Cs₂SnP₂ (Ibam, no. 72)
functional: DD-r2SCANH with spin-orbit coupling
computed bandgap: 2.62 eV

MgCrIrS₄ (Imma, no. 74), (001) face
functional: r2SCAN
remark: may be polar
surface formation energy: 1.03 J m⁻²

Dy2O3 (Ia-3), temperature: 300
functional: Boltzmann equation in PET-OMat, on a structure that the potential relaxed and DFT didn't
ratio of coherences' conductivity κ_C to total lattice thermal conductivity at 300 K (Boltzmann equation, machine-learned force field): 8.00 %
four-phonon scattering rate normalized to the total rate for heat-carrying phonons at 300 K (BTE with MLP force constants): 3.0 %
phonon mean free path at 50% cumulative lattice thermal conductivity at 300 K (BTE, machine-learning potential): 138.9 nm
300 K lattice thermal conductivity (LTC) along a from the Peierls–Boltzmann equation using a machine-learned potential: 10.68 W m-1 K-1
κ_L along b at 300 K (BTE, MLIP): 10.68 W m-1 K-1
c-axis lattice thermal conductivity at 300 K from the Boltzmann transport equation with a machine-learned potential: 10.68 W m-1 K-1

TlAg₃In₂S₆ (C222, no. 21), (011) face
functional: r2SCAN+rVV10
surface formation energy: 0.53 J m⁻²

Nb₃Tc₄ZnSi (I4mm, no. 107), spin-orbit: if heavy
functional: r2SCAN
phonon-limited resistivity at 300 K along the most conductive direction (r2SCAN, with any spin-orbit correction): 14.43 μΩ-cm
resistivity along the most resistive direction divided by that along the least resistive (r²SCAN, any spin-orbit correction included): 4.57
phonon-limited resistivity at 77 K from the Ziman formula (r2SCAN, including any spin-orbit correction): 2.35 μΩ-cm
relative increase in electron-phonon resistivity with temperature at 300 K in r²SCAN (spin-orbit correction included, if any): 0.377 % per K
Drude momentum relaxation time of electrons at 300 K in r2SCAN, with any spin-orbit coupling correction included: 18.7 fs
unscreened free-carrier plasma energy (r2SCAN meta-GGA, any SOC correction included): 3.66 eV

Sr₂H₂O (P-3m1, no. 164)
functional: HSE06
computed min. direct gap: 4.70 eV
density ρ: 3.93 g/cm^3
energy relative to competing phases: 55 meV/atom

Li₂MgTa₂Nb₂O₈ (Pm, no. 6), (001) face
functional: r2SCAN
remark: may be polar
surface formation energy: 1.82 J m⁻²

Hf₃Be₂C₄ (R-3m, no. 166)
functional: r2SCAN
average volume per atom: 10.7 Å^3/atom